Computed values

Task: estimate the r2SCAN+rVV10 result for amorphous Al46Pb23Ge16Zr15 oxide (remark: a learned potential made the glass).
Answer: mean Born charge (Al) 2.80 e, mean Born charge (Ge) 3.33 e, mean Born charge (O) -2.09 e, mean Born charge (Pb) 2.95 e and mean Born charge (Zr) 4.69 e

Q: What does r2SCAN+rVV10 give for Ge<sub>40</sub>Te<sub>42</sub>Se<sub>18</sub> glass (remark: a learned potential made the glass)?
A: The mean Born charge (Ge) is 2.23 e, the mean Born charge (Se) is -1.95 e and the mean Born charge (Te) is -1.20 e.

Q: What does r2SCAN+rVV10 give for Si<sub>0.71</sub>Al<sub>0.29</sub>O<sub>0.397</sub>N<sub>0.972</sub> glass (remark: a learned potential made the glass)?
A: The mean Born charge (Al) is 2.81 e, the mean Born charge (N) is -2.35 e, the mean Born charge (O) is -2.01 e and the mean Born charge (Si) is 3.22 e.

Q: What does r2SCAN+rVV10 give for amorphous Hf59Si41 oxide (remark: a learned potential made the glass)?
A: The mean Born charge (Hf) is 4.67 e, the mean Born charge (O) is -2.09 e and the mean Born charge (Si) is 3.51 e.

Task: estimate the r2SCAN+rVV10 result for 54.2Bi<sub>2</sub>O<sub>3</sub>·32.7Nb<sub>2</sub>O<sub>5</sub>·13.1TiO<sub>2</sub> glass (remark: a learned potential made the glass).
Answer: mean Born charge (Bi) 4.35 e, mean Born charge (Nb) 5.85 e, mean Born charge (O) -2.60 e and mean Born charge (Ti) 4.90 e

Task: estimate the r2SCAN+rVV10 result for 69.5Ta<sub>2</sub>O<sub>5</sub>·30.5ZrO<sub>2</sub> glass (remark: a learned potential made the glass).
Answer: mean Born charge (O) -2.50 e, mean Born charge (Ta) 6.12 e and mean Born charge (Zr) 5.57 e

Q: What does r2SCAN+rVV10 give for Ge<sub>16</sub>Sb<sub>19</sub>Te<sub>22</sub>S<sub>43</sub> glass (remark: a learned potential made the glass)?
A: The mean Born charge (Ge) is 2.71 e, the mean Born charge (S) is -1.78 e, the mean Born charge (Sb) is 2.84 e and the mean Born charge (Te) is -0.86 e.

Q: What does r2SCAN+rVV10 give for amorphous Sb19Si12Se41Te28 (remark: a learned potential made the glass)?
A: The mean Born charge (Sb) is 3.25 e, the mean Born charge (Se) is -1.74 e, the mean Born charge (Si) is 2.43 e and the mean Born charge (Te) is -0.65 e.

Task: estimate the r2SCAN+rVV10 result for Si<sub>0.62</sub>Al<sub>0.38</sub>O<sub>0.849</sub>N<sub>0.641</sub> glass (remark: a learned potential made the glass).
Answer: mean Born charge (Al) 2.78 e, mean Born charge (N) -2.24 e, mean Born charge (O) -1.91 e and mean Born charge (Si) 3.21 e

Task: estimate the r2SCAN+rVV10 result for Hf<sub>0.56</sub>Al<sub>0.35</sub>Si<sub>0.09</sub>O<sub>1.111</sub>N<sub>0.476</sub> glass (remark: a learned potential made the glass).
Answer: mean Born charge (Al) 2.93 e, mean Born charge (Hf) 4.69 e, mean Born charge (N) -2.86 e, mean Born charge (O) -2.35 e and mean Born charge (Si) 3.31 e

Task: estimate the r2SCAN+rVV10 result for 63.9ZrO<sub>2</sub>·19.7Al<sub>2</sub>O<sub>3</sub>·16.3Ta<sub>2</sub>O<sub>5</sub> glass (remark: a learned potential made the glass).
Answer: mean Born charge (Al) 3.07 e, mean Born charge (O) -2.38 e, mean Born charge (Ta) 5.84 e and mean Born charge (Zr) 5.09 e

Q: What does r2SCAN+rVV10 give for 44.9In<sub>2</sub>O<sub>3</sub>·43.5HfO<sub>2</sub>·11.6SnO<sub>2</sub> glass (remark: a learned potential made the glass)?
A: The mean Born charge (Hf) is 4.89 e, the mean Born charge (In) is 3.33 e, the mean Born charge (O) is -2.29 e and the mean Born charge (Sn) is 4.06 e.

Task: estimate the r2SCAN+rVV10 result for 50.8SiO<sub>2</sub>·13Al<sub>2</sub>O<sub>3</sub>·23.7ZnO·12.4BaO glass (remark: a learned potential made the glass).
Answer: mean Born charge (Al) 2.66 e, mean Born charge (Ba) 2.63 e, mean Born charge (O) -1.74 e, mean Born charge (Si) 3.11 e and mean Born charge (Zn) 2.00 e

Q: What does r2SCAN+rVV10 give for amorphous Si62H38 at 1.868 g/cm³ (remark: a learned potential made the glass)?
A: The mean Born charge (H) is -0.56 e and the mean Born charge (Si) is 0.34 e.

Q: What does r2SCAN+rVV10 give for Hf<sub>0.53</sub>Y<sub>0.47</sub>O<sub>1.24</sub>N<sub>0.35</sub> glass (remark: a learned potential made the glass)?
A: The mean Born charge (Hf) is 4.65 e, the mean Born charge (N) is -3.10 e, the mean Born charge (O) is -2.56 e and the mean Born charge (Y) is 3.83 e.

Task: estimate the r2SCAN+rVV10 result for Si<sub>0.77</sub>Y<sub>0.23</sub>O<sub>1.442</sub>N<sub>0.295</sub> glass (remark: a learned potential made the glass).
Answer: mean Born charge (N) -2.15 e, mean Born charge (O) -1.86 e, mean Born charge (Si) 3.23 e and mean Born charge (Y) 3.62 e

Task: estimate the r2SCAN+rVV10 result for amorphous Al72Ta28 oxide (remark: a learned potential made the glass).
Answer: mean Born charge (Al) 2.94 e, mean Born charge (O) -1.99 e and mean Born charge (Ta) 5.04 e

Q: What does r2SCAN+rVV10 give for amorphous Si45N39C16 at 2.666 g/cm³ (remark: a learned potential made the glass)?
A: The mean Born charge (C) is -2.16 e, the mean Born charge (N) is -2.64 e and the mean Born charge (Si) is 3.06 e.

Q: What does r2SCAN+rVV10 give for amorphous Hf87Ta13 oxide (remark: a learned potential made the glass)?
A: The mean Born charge (Hf) is 5.03 e, the mean Born charge (O) is -2.47 e and the mean Born charge (Ta) is 5.64 e.

Q: What does r2SCAN+rVV10 give for 80TeO<sub>2</sub>-10Li<sub>2</sub>O-10Nb<sub>2</sub>O<sub>5</sub> glass (mol%) (remark: a learned potential made the glass)?
A: The mean Born charge (Li) is 1.17 e, the mean Born charge (Nb) is 5.94 e, the mean Born charge (O) is -2.19 e and the mean Born charge (Te) is 4.24 e.

Task: estimate the r2SCAN+rVV10 result for 39.9Al<sub>2</sub>O<sub>3</sub>·50.3SiO<sub>2</sub>·9.8CaO glass (remark: a learned potential made the glass).
Answer: mean Born charge (Al) 2.72 e, mean Born charge (Ca) 2.37 e, mean Born charge (O) -1.73 e and mean Born charge (Si) 3.13 e

Q: What does r2SCAN+rVV10 give for amorphous Zr90Ge5Te5 oxide (remark: a learned potential made the glass)?
A: The mean Born charge (Ge) is 3.85 e, the mean Born charge (O) is -2.54 e, the mean Born charge (Te) is 4.55 e and the mean Born charge (Zr) is 5.18 e.

Q: What does r2SCAN+rVV10 give for Ge<sub>24</sub>Te<sub>40</sub>Se<sub>36</sub> glass (remark: a learned potential made the glass)?
A: The mean Born charge (Ge) is 2.41 e, the mean Born charge (Se) is -1.40 e and the mean Born charge (Te) is -0.18 e.

Task: estimate the r2SCAN+rVV10 result for 41.4In<sub>2</sub>O<sub>3</sub>·43.8GeO<sub>2</sub>·14.8Ga<sub>2</sub>O<sub>3</sub> glass (remark: a learned potential made the glass).
Answer: mean Born charge (Ga) 2.99 e, mean Born charge (Ge) 3.43 e, mean Born charge (In) 3.29 e and mean Born charge (O) -2.00 e

Q: What does r2SCAN+rVV10 give for 46.9SnO<sub>2</sub>·38.9ZnO·14.3Ga<sub>2</sub>O<sub>3</sub> glass (remark: a learned potential made the glass)?
A: The mean Born charge (Ga) is 3.03 e, the mean Born charge (O) is -2.05 e, the mean Born charge (Sn) is 4.00 e and the mean Born charge (Zn) is 2.20 e.

Q: What does r2SCAN+rVV10 give for amorphous Hf53Zr47 oxynitride with 13% N (remark: a learned potential made the glass)?
A: The mean Born charge (Hf) is 4.98 e, the mean Born charge (N) is -3.23 e, the mean Born charge (O) is -2.62 e and the mean Born charge (Zr) is 5.11 e.

Task: estimate the r2SCAN+rVV10 result for amorphous Ge11Se66Te23 (remark: a learned potential made the glass).
Answer: mean Born charge (Ge) 2.46 e, mean Born charge (Se) -0.69 e and mean Born charge (Te) 0.85 e

Task: estimate the r2SCAN+rVV10 result for Si<sub>0.71</sub>B<sub>0.2</sub>Al<sub>0.09</sub>O<sub>1.349</sub>N<sub>0.337</sub> glass (remark: a learned potential made the glass).
Answer: mean Born charge (Al) 2.70 e, mean Born charge (B) 2.05 e, mean Born charge (N) -1.95 e, mean Born charge (O) -1.67 e and mean Born charge (Si) 3.19 e

Task: estimate the r2SCAN+rVV10 result for Ge<sub>14</sub>Sb<sub>18</sub>Te<sub>51</sub>Se<sub>17</sub> glass (remark: a learned potential made the glass).
Answer: mean Born charge (Ge) 2.42 e, mean Born charge (Sb) 3.19 e, mean Born charge (Se) -1.99 e and mean Born charge (Te) -1.10 e

Task: estimate the r2SCAN+rVV10 result for 61.1SnO<sub>2</sub>·27.1In<sub>2</sub>O<sub>3</sub>·11.8Ga<sub>2</sub>O<sub>3</sub> glass (remark: a learned potential made the glass).
Answer: mean Born charge (Ga) 3.00 e, mean Born charge (In) 3.32 e, mean Born charge (O) -2.08 e and mean Born charge (Sn) 4.03 e

Q: What does r2SCAN+rVV10 give for 50ZnO·30SiO<sub>2</sub>·20WO<sub>3</sub> glass (remark: a learned potential made the glass)?
A: The mean Born charge (O) is -1.76 e, the mean Born charge (Si) is 3.29 e, the mean Born charge (W) is 4.56 e and the mean Born charge (Zn) is 2.20 e.

Task: estimate the r2SCAN+rVV10 result for Si<sub>0.9</sub>Mg<sub>0.1</sub>O<sub>1.267</sub>N<sub>0.422</sub> glass (remark: a learned potential made the glass).
Answer: mean Born charge (Mg) 2.02 e, mean Born charge (N) -2.02 e, mean Born charge (O) -1.72 e and mean Born charge (Si) 3.15 e